{"compound": "the gas-phase dissociation SiPhF2⁺ → SiF2 + Ph⁺", "method": "ωB97M-V//ωB97X-D3(BJ)", "remark": "not checked against measurements", "dissociation energy at 0 K [eV]": 3.14}
{"compound": "pristine W(110)", "system": "reaction HfCp(NMe2)3 → Hf(C5H5)(NMe2)2* + NMe2* (HfCp(NMe2)3 = (cyclopentadienyl)tris(dimethylamido)hafnium) at a full inhibitor layer of trimethylamine (bound by NMe3 → C3H8N* + ½ H2; 3.4 per nm²), less one molecule per cell,, slab cell with a surface area of 1.48 nm²", "method": "optB88-vdW//r²SCAN+rVV10", "remark": "not checked against measurements; from a constrained structure, not a true saddle; the inhibitors move aside, over an unknown barrier", "transition-state energy (relative to the separated reactants) [eV]": 2.34, "activation barrier (from the adsorbed state) [eV]": 3.56, "shift of the transition-state energy by the inhibitor (inhibited less uninhibited surface, each at its best site) [eV]": 4.58}
{"compound": "α-quartz SiO2", "space_group": "P3221", "system": "B on Si's site next to C on Si's site, in its lowest form at each charge", "method": "HSE06 hybrid DFT", "remark": "the supercell may bias an open shell's anisotropy; not checked against measurements", "change in formation energy at a hydrostatic volume change of -1.5% (charge 0) [meV]": -30, "change in formation energy at a hydrostatic volume change of +1.5% (charge 0) [meV]": 31, "change in formation energy at -2% biaxial strain in the (001) plane (charge 0) [meV]": -148, "change in formation energy at +2% biaxial strain in the (001) plane (charge 0) [meV]": 133, "change in formation energy at -1% strain under uniaxial stress along [100] in the most favourable orientation (charge 0) [meV]": -76, "change in formation energy at +1% strain under uniaxial stress along [100] in the most favourable orientation (charge 0) [meV]": -12}
{"compound": "interstitial O in amorphous In-Ga-Zn-O with an In:Ga:Zn atomic ratio of 1:4:1", "system": "at a site where it rests at charge 0 as a peroxide ion, with O bonded to Ga at 2.03 Å, Ga at 2.10 Å, and O bonded to Zn at 2.03 Å, In at 2.17 Å, In at 2.25 Å", "method": "r2SCAN meta-GGA", "remark": "a learned potential made the glass; not checked against measurements, and a related check on crystals missed; a single hole may be bound too weakly; one site in one model", "transition level below conduction band (0/-1) [eV]": 1.14, "transition level below conduction band (-1/-2) [eV]": 1.45, "transition level above valence band (0/-1) [eV]": 0.64, "transition level above valence band (-1/-2) [eV]": 0.33}
{"compound": "single gas-phase pair of neutral C and Rb atoms", "system": "lowest-energy state found, with respect to the isolated atoms", "method": "scalar-relativistic CCSD(T)", "remark": "not checked against measurements", "interaction energy (0.125 Å apart) [eV]": 10427.9, "interaction energy (0.15 Å apart) [eV]": 7516.5, "interaction energy (0.2 Å apart) [eV]": 4342.2, "interaction energy (0.25 Å apart) [eV]": 2803.2, "interaction energy (0.3 Å apart) [eV]": 1916.4, "interaction energy (0.35 Å apart) [eV]": 1323.8}
{"compound": "amorphous In-Ga-Zn oxide (In:Ga:Zn = 4:2:3)", "system": "In atom (with a share of the trapped electrons; neighbours O at 2.13, 2.17 and 2.25 Å; nearest metal In at 2.95 Å; 1.88 Å from the defect) at an O vacancy holding one H (charge -1; as H on metal; the missing O was bonded to 3 In and 1 Zn; nearest metals In at 1.9 Å, In at 2.2 Å, In at 2.2 Å, In at 2.4 Å and Zn at 2.9 Å)", "method": "HSE06 ΔSCF on r²SCAN geometries", "remark": "not checked against measurements; a learned potential made the glass; it may ionize in a larger cell; metals trap two of the electrons, and in HSE06 such forms are almost never as stable as charge +1; without the cell's charged background, about 0.2 eV higher per unit of positive charge", "core-level In 3d binding-energy shift (relative to its element's mean in the defect-free film) [eV]": -0.56}
{"compound": "a-InGaO (In:Ga = 2:1)", "system": "In atom (bonded to 5 O; 3.91 Å from the defect) at an O vacancy holding one H (charge +1; as H on metal; the missing O was bonded to 1 In and 2 Ga; nearest metals Ga at 2.1 Å, Ga at 2.5 Å, In at 3.1 Å, Ga at 3.2 Å and Ga at 3.6 Å)", "method": "r2SCAN meta-GGA", "remark": "such values missed their lab check, which had only other elements; a learned potential made the glass", "quadrupole coupling C_Q of ¹¹⁵In [MHz]": 213, "field-gradient asymmetry η": 0.77}
{"compound": "NiAs-type PtBi", "system": "DFT-r2SCAN optimised crystal structure", "method": "r²SCAN + Boltzmann transport with a constant mean free path", "remark": "not checked against measurements", "transverse orbital magnetoresistance Δρ/ρ (averaged over three axes, with field times mean free path at 100 T nm) [%]": 1.2, "transverse orbital magnetoresistance Δρ/ρ (averaged over three axes, with field times mean free path at 1000 T nm) [%]": 28, "longitudinal orbital magnetoresistance Δρ/ρ (averaged over three axes, with field times mean free path at 100 T nm) [%]": 0.58, "longitudinal orbital magnetoresistance Δρ/ρ (averaged over three axes, with field times mean free path at 1000 T nm) [%]": 13}
{"compound": "anatase TiO2 with 1 Ca for Ti and 2 F for O in 8 formula units", "system": "lowest arrangement found, stress-free, space group P-42m, the ideal anatase cell's axes a ≤ b", "method": "PBEsol on r²SCAN+rVV10 geometries", "remark": "not checked against measurements", "mean Born effective charge of O along a [e]": -2.95, "mean Born effective charge of O along b [e]": -2.95, "mean Born effective charge of O along c [e]": -2.79, "mean Born effective charge of F along a [e]": -2.10, "mean Born effective charge of F along b [e]": -2.10, "mean Born effective charge of F along c [e]": -0.94}
{"compound": "cubic Al", "space_group": "Fm-3m", "system": "F-N complex (off-center substitutional F at the Al site, interstitial N), 108-site supercell, F–N distance 3.16 Å, no shared host neighbors, F coordinated by 3 Al and N by 3 Al", "method": "r2SCAN meta-GGA", "remark": "not checked against measurements; may include binding to the vacancy beside F; the interaction reaches far, so further shells and periodic images may matter", "binding energy (positive if they attract) [eV]": -0.601}
{"compound": "reaction H2* → 2 H* on Si-terminated tetragonal MoSi2(112) precovered with 3.2 CH per nm²", "system": "lateral cell area: 1.24 nm²", "method": "r²SCAN+rVV10//rev-vdW-DF2", "remark": "not checked against measurements", "reaction energy (each species adsorbed separately) [eV]": -1.49}
{"compound": "SiI3CH2CHCH2/NiSi(111) with mixed Ni/Si termination", "method": "detailed balance with unit sticking on r²SCAN+rVV10//rev-vdW-DF2", "remark": "the same calculation in rev-vdW-DF2 missed its lab check on binding energies", "log10 of the desorption rate constant in s⁻¹ (200 °C)": -2.1, "log10 of the desorption rate constant in s⁻¹ (300 °C)": 1.8, "log10 of the desorption rate constant in s⁻¹ (400 °C)": 4.5}
{"compound": "Mo(110) surface with a 1/2 ML (2×1) oxygen overlayer in threefold sites", "system": "I atom (bonded to Si) of intact adsorbed SiH2I2, surface coverage 0.89 nm⁻²", "method": "r²SCAN+rVV10", "remark": "at best metastable, as a reacted form is lower", "bond length I-Si [Å]": 2.44, "height above the adsorbate-free surface's top heavy atom [Å]": 2.2}
{"compound": "amorphous In-Ga-Zn oxide (In:Ga:Zn = 3:1:1)", "system": "O atom (of those within 4 Å) whose 1s level changes most at interstitial H (charge -1)", "method": "r2SCAN meta-GGA", "remark": "such values missed their lab check; a learned potential made the glass; most sites include a lasting rearrangement of the glass; most sites probably have a lower form", "size of the quadrupole coupling C_Q of ¹⁷O (mean over 16 sites) [MHz]": 3.78, "size of the quadrupole coupling C_Q of ¹⁷O (lowest of 16 sites) [MHz]": 1.99, "size of the quadrupole coupling C_Q of ¹⁷O (highest of 16 sites) [MHz]": 5.06, "scatter (1σ) of the size of the quadrupole coupling C_Q of ¹⁷O (over 16 sites) [MHz]": 1.06}
{"compound": "phosphosilicate glass with one P to eight Si (modelled as Si32P4O74)", "system": "reaction Si-O + H2 → Si-H + H-O of one molecule with one Si-O bond, at one 1.63 Å bond picked for a low product, with the attacked Si bonded to 4 O, and the leaving O to 2 Si at an angle of 156° to the bond", "method": "PBE0-D3(BJ) on r²SCAN+rVV10 geometries", "remark": "the same calculation in r2SCAN+rVV10 missed its lab check on reaction energies; the glass is a bond-switching model", "reaction energy (from the free gas and the empty glass, negative if favourable) [eV]": 0.41}
{"compound": "Ti-doped polar orthorhombic HfO2 (Pca2₁) with Ti on 18.8% of cation sites", "system": "zero external stress, one Hf26Ti6O64 SQS supercell, one domain, index 1 for the long axis and 3 for the polar axis, pointing along P relative to fluorite", "method": "r²SCAN+rVV10", "remark": "not checked against measurements", "elastic constant C11 [GPa]": 286, "elastic constant C22 [GPa]": 386, "elastic constant C33 [GPa]": 379, "elastic constant C23 [GPa]": 110, "elastic constant C13 [GPa]": 60, "elastic constant C12 [GPa]": 96}